C (Fd-3m), Tc on C's site, charge +1, spin 1, about Td symmetry, nucleus: C with 3 C at 1.51 Å and 1 Tc at 1.84 Å, 1.84 Å from the atom with the most spin, mean of 4 alike by r²SCAN on HSE06 geometries (remark: in a test radical the isotropic part was over 25% off the all-electron value) => ¹³C Fermi contact term a -12.6 MHz, ¹³C anisotropic hyperfine parameter b (A∥ = a + 2b) 0.05 MHz
4H-carborundum, vacancy-gallium pair (V_C–Ga_Si), 4H polytype, charge 0, spin 1/2, on the hexagonal site of Si and the quasi-cubic site of C, about Cs symmetry, nucleus: C with 4 Si at 1.88 to 1.91 Å, 1.89 Å from the atom with the most spin by r²SCAN on HSE06 geometries (remark: in a test radical the isotropic part was over 25% off the all-electron value) => ¹³C Fermi contact term a 26.8 MHz, ¹³C anisotropic hyperfine parameter b (A∥ = a + 2b) 2.10 MHz